r2SCAN ΔSCF gives an O atom (neighbours Ga at 1.81 Å (which has 4 O), Ga at 1.83 Å (4 O), In at 2.26 Å (3 O); 2.77 Å from the defect) at an O vacancy holding one H (charge -1; as H on metal; the missing O was bonded to 4 In; nearest metals In at 1.9 Å, In at 2.0 Å, In at 2.5 Å, In at 2.7 Å and Ga at 3.6 Å) in amorphous InGaZnO4 of low density (5.53 g/cm³) (remark: not checked against measurements; a learned potential made the glass; metals trap two of the electrons, and in HSE06 such forms are almost never as stable as charge +1; includes a lasting rearrangement of the glass; without the cell's charged background, about 0.2 eV higher per unit of positive charge) a XPS chemical shift ΔE_b of the O 1s level relative to its mean in the defect-free film of 0.12 eV.